When MgTi₃O (space group P4/mmm, No. 123) is calculated with r2SCAN meta-GGA, the largest site-resolved magnetic moment is 0.60 μ_B, the magnetic polarization J is 0.00 T, the abs(P(E_F)) is 0.00 % and the energy change from FM to the most stable non-FM ordering is -6 meV per magnetic atom.

We ran r2SCAN+rVV10 on MgIn₂SnN₄ (space group Pmn2₁, No. 31) and found that its mass density is 6.08 g/cc, its E_hull (compound itself excluded from the hull) is 1 meV per atom and its atomization energy per atom is 4.07 eV/atom.

When KNaCu₆S₄ (space group P3̄m1, No. 164) is calculated with DD-r2SCANH with spin-orbit coupling, the calculated VBM–CBM gap is 2.2 eV.

When Ca₁₀Se₃F₁₆ (space group Pmm2, No. 25) is calculated with r2SCAN meta-GGA, the formation enthalpy is -3.8 eV/atom.

We ran Boltzmann equation in PET-MAD, on a structure that the potential relaxed and DFT didn't on BaTe (space group Fm-3m) (temperature: 300, grain: 50) and found that its mean phonon thermal conductivity κ_ph at room temperature and 50 nm grain size from the Boltzmann transport equation with a machine-learned interatomic potential is 4.46 W m⁻¹ K⁻¹.

When Al2TeS4 (space group I4/m) (temperature: 300) is calculated with r2SCAN+rVV10, the r2SCAN BTE lattice thermal conductivity along c at room temperature is 9.57 W m⁻¹ K⁻¹.

We ran r2SCAN+rVV10 on KCdAs (space group P6₃/mmc, No. 194) and found that its mass density is 4.33 g/cc, its E_hull (compound itself excluded from the hull) is 33 meV per atom and its atomization energy per atom is 2.29 eV/atom.

We ran r2SCAN+rVV10 on Mg3CdPo4 (space group Pmn21) and found that its mass density is 5.77 g/cc, its E_hull (compound itself excluded from the hull) is 5 meV per atom and its atomization energy per atom is 2.69 eV/atom.

We ran r2SCAN meta-GGA on BaMgZn₄ (space group P6/mmm, No. 191) and found that its atomic volume is 22 Å³ per atom.

We ran r2SCAN meta-GGA on Zn₄Zr₃TiN₈ (space group P3m1, No. 156) and found that its atomic volume is 12 Å³ per atom.

We ran G0W0@r2SCAN (with r2SCAN's spin-orbit coupling added) on ZnIn₂SnO₆ (space group R3, No. 146) and found that its calculated min. direct gap (G0W0, incl. SOC) is 3.37 eV and its calculated minimum direct gap minus fundamental gap from G0W0 with spin-orbit coupling is 0.05 eV.

We ran r2SCAN meta-GGA on SbTe₄ (space group R3̄m, No. 166) and found that its √⟨v_F²⟩ is 9.76 10⁵ m/s, its Drude plasma frequency for E ∥ a is 6.44 eV, its ħω_p,b is 6.44 eV and its c-axis plasma energy ħω_p is 5.67 eV.